First-principles data

Compound, System, Method, Remark, Result
α-cristobalite SiO2(101) with 4.9 Si-H per nm², "recoil ejection of O from the surface, PKA: O with 2 O–Si bonds to the surface, depth from topmost atom: 1.34 Å, E_PKA = 12.53 eV, direction: outward normal, cell: 1.63 nm², temperature: 0 K, one trajectory", r²SCAN molecular dynamics, -, potential energy change ΔV at 74.47 fs along the trajectory 9.34 eV; potential energy change ΔV at 101.75 fs along the trajectory 9.70 eV
the reaction Ta(CH3)2Cl2* → Ta(CH3)2Cl* + Cl* on Al-terminated Al3Ta(110), -, optB88-vdW//rev-vdW-DF2, this method puts whole depositions too far uphill, ΔE of reaction with adsorbates at infinite separation 0.25 eV
"a single Ru adatom on diamond(111), with one H on each top C atom", -, transition-state theory on rev-vdW-DF2, "the same calculation in r2SCAN+rVV10 missed its lab check on barriers; it has partly or wholly broken a bond of the surface; assumes that the spin changes freely along the path; the prefactor is assumed, and may be tenfold off", adatom hop rate per path along the easy diffusion direction at 25 °C 2.7e+07 s⁻¹; adatom hop rate per path along the easy diffusion direction at 100 °C 4.1e+08 s⁻¹; adatom hop rate per path along the easy diffusion direction at 250 °C 9.6e+09 s⁻¹; adatom hop rate per path along the easy diffusion direction at 400 °C 5.9e+10 s⁻¹
gaseous TaCl3(NH2), name: amidotrichlorotantalum, ωB97M-V//ωB97X-D3(BJ), not checked against measurements, IE_v 7.23 eV; first adiabatic ionization energy 6.80 eV; EA (vertical) 0.75 eV